{"formula": "bare Si(100), with buckled dimers (p(2×2)) versus amorphous Si3N4 with 4.3 NH2 and 4.3 NH per nm²", "case": "initial uptake of methylsilane with no inhibitor, precursor at 10 Pa", "xc": "transition-state theory on HSE06-D3(BJ)//r²SCAN+rVV10 (no better than guessing on published processes)", "remark": "r2SCAN+rVV10 missed its lab check on sticking probabilities; first steps on ideal surfaces, not a film's selectivity; one patch of a glass that a learned potential made; the slab has a lower form; this approach missed its lab check on selectivity; uptake on bare Si may be too low", "number of orders of magnitude by which the uptake rate on bare Si exceeds that on Si3N4 at 400 °C": 10.8, "number of orders of magnitude by which the uptake rate on bare Si exceeds that on Si3N4 at 500 °C": 9.5}